Crystal, Space group, System, Functional, Remark, Formation energy [eV]
ordered K0.8Na0.2At, R-3m, "neutral At vacancy (V_At) (site 2 of 3), 30-atom cell, chemical potentials of the pure elements", MS0, doubtful: it includes the strain energy of another functional's geometry, 3.48